Computed values

| formula | space group | case | experiment | method | remark | work function Φ [eV] |
|---|---|---|---|---|---|---|
| tantalum molybdenum oxide (TaMoO4) | P21/c | (001) facet, 7.4 Å thick film | - | PBEsol | - | 5.21 |
| Mg-Zr-Ti-Bi compound MgZr2TiBi2 | Immm | (100) facet, 8.3 Å thick film | - | PBE | - | 3.84 |
| Co-Fe compound CoFe | P-6m2 | (11-20) facet, 4.9 Å thick film | - | PBE | doubtful | 4.50 |
| Pt-Au compound PtAu | R-3m | (10-10) facet, 5.7 Å thick film | - | PBEsol | - | 5.57 |
| tantalum phosphide | I41md | (110) facet, 5.9 Å thick film | - | r²SCAN | - | 3.85 |
| MnP-type platinum silicide | - | (010) facet, 7.2 Å thick film | PtSi (Pnma): work function = 5.4 eV (300 K) | PBE | - | 4.86 |
| Co-Ni-Cu compound CoNi2Cu | Pmm2 | (110) facet, 6.0 Å thick film | - | PBEsol | - | 5.12 |
| AlCuPBr | R3m | ultrathin sheet, number of layers: 1 | - | rev-vdW-DF2 | doubtful | 4.58 |
| ScSbSe2Te | R3m | ultrathin sheet, 2-layer | - | r²SCAN | doubtful | 5.88 |
| B1 hafnium nitride | - | (001) facet, 11.3 Å thick film | HfN (Fm-3m): work function = 3.7 eV | PBE | - | 2.23 |
| Pt2Mo-type Ni2V | Immm | (001) facet, 11.3 Å thick film | - | r²SCAN | - | 4.93 |
| GeCo | Pm-3m | (110) facet, 10.4 Å thick film | - | PBE | - | 4.60 |
| Au-Li-Ga compound AuLiGa | F-43m | (110) facet, 10.6 Å thick film | - | PBEsol | - | 3.51 |
| tantalum tungsten molybdenum phosphide (TaWMoP3) | P3m1 | (11-20) facet, 6.5 Å thick film | - | PBEsol | - | 4.49 |
| IrCu | P-6m2 | (11-20) surface, 8.0 Å film | - | PBE | - | 4.59 |
| body-centered cubic niobium | - | (111) facet, 10.5 Å thick film | work function = 4.37 eV (single crystal, (111) face, recommended from several methods) | PBEsol | - | 3.92 |